DFT results

aqueous half-reaction [Cu(SO3)(H2O)3] + e⁻ ⇌ [Cu(SO3)(H2O)2]⁻ + H2O, ligand, in any protonation state: sulfite
functional: PBE0-D3(BJ)/SMD//B3LYP-D4 with 12 explicit outer waters
remark: the method's mean absolute error on like measurements is 0.19 V
E⁰ vs. standard hydrogen electrode: 0.30 V

formation of the CF$_{2}$ClCF$_{2}$⁺/F⁻ ion pair in electron collisions with free C$_{2}$F$_{5}$Cl molecules, parent molecule: chloropentafluoroethane
functional: B2GP-PLYP-D3(BJ)//ωB97X-D3(BJ)
remark: not checked against measurements
thermochemical threshold at 0 K: 10.80 eV

beta-gallium oxide, copper dopant on a gallium site ($\mathrm{Cu_{Ga}}$), Ga site with 6 O ligands, mean bond length 2.00 Å, net spin moment 2 μB when the charge is 0 and 1 μB when it is -1
functional: r2SCAN + one-dimensional multiphonon theory with HSE06 coupling
remark: the host also self-traps holes; from an extrapolated curve; other routes probably dominate; such values missed their lab check badly, and real capture can be far faster
direct nonradiative multiphonon hole capture cross section at room temperature, initial charge state -1: 5.6e-17 cm²

AlI on Al/Ni-terminated NiAl(110)
functional: detailed balance with unit sticking on RPBE//rev-vdW-DF2
remark: the same calculation in rev-vdW-DF2 missed its lab check on binding energies
lg(k$_{des}$/s⁻¹) at T = 200 °C: -4.8
lg(k$_{des}$/s⁻¹) at T = 300 °C: -1.2
lg(k$_{des}$/s⁻¹) at T = 400 °C: 1.4

SiHCl_ads → SiCl_ads + H_ads on silicon-terminated tetragonal MoSi$_{2}$(112)
functional: r2SCAN+rVV10//rev-vdW-DF2
remark: the same calculation in rev-vdW-DF2 missed its lab check; the barrier may be too low, as DFT didn't follow the whole path
E$_{a}$ from the adsorbed reactant: 0.69 eV

Pd3As (I-4), r2SCAN structure
functional: HSE06 hybrid DFT
ρ₀λ product along a (constant mean free path approximation): 31.4 ×10⁻¹⁶ Ω m²
c-axis ρ₀λ figure of merit in the constant-mean-free-path approximation: 16.2 ×10⁻¹⁶ Ω m²
ρ$_{0λ}$ from the directionally averaged conductivity in the constant-mean-free-path approximation: 23.9 ×10⁻¹⁶ Ω m²

Si–N bond cleavage in Si(NHSiH$_{3}$)$_{2}$F-NHSiH$_{3}$ (a silicon nitride cluster model) by OH⁻ with N(CH$_{3}$)$_{4}$⁺ in aqueous solution, associative mechanism, 3 additional explicit waters, preformed etchant complex at 1 mol/L
functional: r2SCAN-D4/SMD//B3LYP-D4
remark: this method missed its lab check; ωB97M-V's Si-N barriers are far below those from measured etch rates
activation free energy at 25 °C (largest rise from the reactants or any earlier minimum): 31.7 kJ/mol
log10(k$_{Eyring}$/s⁻¹) per bond at 25 °C with 1 mol/L pre-associated etchant: 7.2

NH$_{2}$/NH-terminated β-Si$_{3}$N$_{4}$(0001) with 6.0 NH$_{2}$ nm⁻² and 6.0 NH nm⁻², F atom (bonded to Cl; accepting an H bond from N; one of 3 alike) of intact adsorbed ClF3, adsorbate coverage of 0.67 per nm²
functional: r2SCAN ΔSCF on r2SCAN+rVV10 geometries
remark: not checked against measurements; at best metastable, as a reacted form is lower
initial-state part of the F 1s shift (relative to F bonded to Cl in gaseous ClF3, 1.61 Å from its heavy neighbour): -4.62 eV

P_Ta in TaSi$_{2}$(10$\bar{1}$2) (Si-terminated, site depth 1.2 Å), off-site relaxation of P
functional: rev-vdW-DF2
remark: this method missed its lab check on pure metals; metastable, as the impurity lies lower away from the site
substitutional incorporation energy (P source: gaseous PH$_{3}$ minus 3/2 H$_{2}$, Ta sink: crystalline Ta): 1.91 eV

gas-phase reaction SnMe3(NHtBu) → SnMe3(NH2) + Me2C=CH2
functional: CCSD(T)//PBE0-D3(BJ)
remark: not checked against measurements
enthalpy of activation at 298 K (one step): 267.4 kJ/mol

4H-silicon carbide (P6$_{3}$mc, no. 186), nickel dopant on a silicon site ($\mathrm{Ni_{Si}}$), 4H polytype, charge -1, spin 3/2, on the hexagonal site of Si, about C3v symmetry, nucleus: Si with 4 C at 1.88 to 1.89 Å, 6.17 Å from the atom with the most spin, mean of 3 alike
functional: HSE06 hybrid DFT
remark: the isotropic part lacks core polarization
²⁹Si HFC A$_{xx}$ (principal value of smallest magnitude): -1.22 MHz
middle principal silicon-29 HFC value by magnitude: -1.24 MHz
²⁹Si A-tensor eigenvalue of greatest magnitude: -1.61 MHz

hfac adsorbed on Al-terminated θ-CuAl2(001), hfac: hexafluoroacetylacetonate
functional: RPBE//rev-vdW-DF2
remark: the same calculation in rev-vdW-DF2 missed its lab check; the surface itself rearranges
E$_{f}$ (vs. H$_{2}$O(g), CH$_{4}$(g), HF(g), H$_{2}$(g)): 9.39 eV